Simulation summary

Compound & Symmetry & Case & Theory & Remark & Specific surface energy [J m-2] \\
\hline
tetragonal NbVRu2 & P4/mmm & (110) surface, 8.2 Å slab & PBEsol & - & 2.9 \\
SrPdAs & P63/mmc & (11-20) surface, 4.2 Å film & HSE06 & doubtful: it includes the strain energy of another functional's geometry & 1.0 \\
CdSnO3 & R3c & (11-20) surface, 11.1 Å film & r2SCAN+D3(BJ)-ATM & doubtful: it includes the strain energy of another functional's geometry & 1.5 \\
Ni4Zn & I4/m & (110) surface, 7.8 Å film & vdW-DF2 & doubtful: it includes the strain energy of another functional's geometry & 2.0 \\
MgCd2S2Te & P3m1 & (11-20) surface, 6.4 Å film & PET-MAD-S 1.6 (machine-learned potential) & - & 0.4 \\
trigonal LaAu2ZnAl2 & P-3m1 & (11-20) surface, 8.8 Å slab & LDA & doubtful: it includes the strain energy of another functional's geometry & 1.2 \\
rhombohedral Sb3Te2 & R-3m & (11-20) surface, 10.5 Å slab & SCAN+rVV10 & doubtful: it includes the strain energy of another functional's geometry & 0.6 \\
monoclinic TiWNi2Si2 & P21/m & (010) surface, 3.6 Å slab & PBEsol & - & 2.6 \\
VW2GeSi5 & I4mm & (110) surface, 9.0 Å film & r2SCAN+SOC & doubtful: it includes the strain energy of another functional's geometry & 2.2 \\
tetragonal Sr2Cu6As5 & I4/mmm & (101) surface, 4.1 Å slab & PBEsol & - & 0.8 \\
Mo3Zn2N & P4132 & (001) surface, 10.1 Å film & vdW-DF-C09 & doubtful: it includes the strain energy of another functional's geometry & 3.1 \\
PdAuAg4 & C2/m & (100) surface, 4.3 Å film & AM05 & doubtful: it includes the strain energy of another functional's geometry & 1.3 \\
monoclinic CoPt3Ni2 & C2/m & (100) surface, 12.9 Å slab & HSE06 & doubtful: it includes the strain energy of another functional's geometry & 1.3 \\
tetragonal Sr2As & I4/mmm & (100) surface, 7.1 Å slab & r2SCAN & - & 0.5 \\
VCr2Mn3 & P4/mmm & (110) surface, 9.9 Å film & PET-OMat-S (machine-learned potential) & - & 2.7 \\
monoclinic Ag4Zn2Ga5 & C2/m & (100) surface, 9.5 Å slab & PBEsol & - & 0.7 \\
orthorhombic Rb2AgNbS4 & Fddd & (010) surface, 6.8 Å slab & PET-MAD-S 1.6 (machine-learned potential) & - & 0.2 \\
YbAg2Si2 & I4/mmm & (100) surface, 4.1 Å film & HISS & doubtful: it includes the strain energy of another functional's geometry & 1.2 \\
monoclinic Ni6AuZn5 & P2/m & (001) surface, 12.5 Å slab & HSE06 & doubtful: it includes the strain energy of another functional's geometry & 1.6 \\
Pb4SnTe5 & I4/mmm & (001) surface, 16.0 Å film & MACE-MPA-0 (machine-learned potential) & - & 0.2 \\
cubic Hf3Si & Pm-3m & (111) surface, 9.7 Å slab & r2SCAN & - & 1.7 \\
cubic InNiGe & F-43m & (110) surface, 10.4 Å slab & vdW-DF3-opt2 & doubtful: it includes the strain energy of another functional's geometry & 1.0 \\
rhombohedral Cd2In2O5 & R3m & (11-20) surface, 3.5 Å slab & HSE06 & - & 0.7 \\
tetragonal LaRh2P2 & P4/nmm & (100) surface, 8.3 Å slab & r2SCAN & - & 1.1 \\